Ti incorporated on the Hf sublattice (site 2 of 2) in Hf<sub>2</sub>Ta<sub>3</sub>VC<sub>6</sub> (P3m1) (substitution level 1/8) was studied in OFR2 (remark: doubtful: it includes the strain energy of another functional's geometry), where its ΔE<sub>sub</sub> equals 0.2 eV. Within HSEsol, Se incorporated on the Te sublattice in a sheet of ZrTeHI (substitution level 1/9) (remark: doubtful) is found to have an electron affinity (EA) of 2.5 eV. MnRh2Sb (I4/mmm) was studied in PBEsol+DMFT, where its largest local d moment surviving at long times in the paramagnet equals 3.824 μ_B and its largest equal-time local magnetic moment of any d shell equals 3.930 μ_B. Within r²SCAN, a (001) slab of NiSi (thickness of about 11 Å, with substitution of the outermost Ni by Pt) is found to have a density of states within about 0.2 eV of the Fermi energy of 0.310 states/eV per atom. ScOCl (Pmmn) was studied in LDA, where its volume per atom equals 17 Å^3/atom. Within r²SCAN, Rh4Al3GaGe2 (Cm) is found to have a formation energy of -0.7 eV per atom. Within r²SCAN, a 2D slab of Ge<sub>2</sub>Bi<sub>2</sub>Se<sub>5</sub> is found to have an electron affinity (EA) of 4.8 eV. Ti incorporated on the Ta sublattice in TaRhNiZn (I-4m2) (substitution level 1/8) was studied in r²SCAN, where its ΔE<sub>sub</sub> equals -0.8 eV. Within HSE12s, the RbHS (010) surface (P2<sub>1</sub>/m) (15.1 Å thick film) is found to have a calculated lowest direct band-gap energy E<sub>dir</sub> of 3.939 eV. In substituting for Pt in Ba4PtO6 (R-3c) (1 in 4) was studied in LDA (remark: doubtful: it includes the strain energy of another functional's geometry), where its ΔE<sub>sub</sub> equals -1.3 eV. Within HSE06, CsK<sub>2</sub>OCl (P4/mbm) is found to have a VRH shear modulus G of 11.08 GPa, a VRH Young's modulus of 27.96 GPa, an elastic stiffness coefficient c<sub>11</sub> of 35.05 GPa, an elastic stiffness coefficient c<sub>12</sub> of 11.89 GPa, an elastic stiffness coefficient c<sub>13</sub> of 9.94 GPa and an elastic stiffness coefficient c<sub>33</sub> of 42.71 GPa. Within HSE06, the SrLaNiO<sub>4</sub> (100) surface (I4mm) (7.6 Å thick film) (remark: doubtful) is found to have a work function of 3.7 eV. Within HSE06, Ga2Al2PAs3 (Cm) is found to have a length of lattice vector a of 11.26 Å, a b lattice parameter of 7.961 Å, a lattice parameter c of 9.747 Å and a lattice angle β of the conventional cell of 125.3 degrees. A (11-20) slab of ScTlGeBr6 (No. 149) (film 14.0 angstroms in thickness) was studied in HSE06, where its calculated lowest direct band-gap energy E<sub>dir</sub> equals 3.872 eV. A (110) slab of Sr<sub>2</sub>CaMg<sub>3</sub> (≈9-Å-thick layer, indices in the ordered crystal's lattice basis) was studied in HISS+SOC, where its density of states within about 0.2 eV of the Fermi energy equals 0.756 states/eV per atom. Within GGA-PBEsol, Mn<sub>3</sub>Ge<sub>2</sub> (R-3m) is found to have a total magnetic moment per atom of 0.6 μB/atom.